{"formula": "AgCuSn", "sg": "F-43m", "xc": "PET-MAD-S 1.6 (machine-learned potential)", "longitudinal acoustic velocity (polycrystalline average) [km/s]": 3.536, "shear sound speed (polycrystalline) [km/s]": 1.534, "Debye temperature (elastic) [K]": 192.6}
{"formula": "zinc blende BePo", "sg": "F-43m, cubic", "xc": "r²SCAN", "longitudinal acoustic velocity (polycrystalline average) [km/s]": 3.674, "shear sound speed (polycrystalline) [km/s]": 2.196, "Debye temperature (elastic) [K]": 246.5}
{"formula": "monoclinic zirconium niobium iron phosphide (Zr3NbFe4P4)", "sg": "Pm, monoclinic", "xc": "PBEsol", "longitudinal acoustic velocity (polycrystalline average) [km/s]": 7.429, "shear sound speed (polycrystalline) [km/s]": 4.276, "Debye temperature (elastic) [K]": 597.3}
{"formula": "monoclinic Co2Pt3Ni4 intermetallic", "sg": "C2/m, monoclinic", "xc": "r²SCAN", "longitudinal acoustic velocity (polycrystalline average) [km/s]": 5.066, "shear sound speed (polycrystalline) [km/s]": 2.642, "Debye temperature (elastic) [K]": 380.6}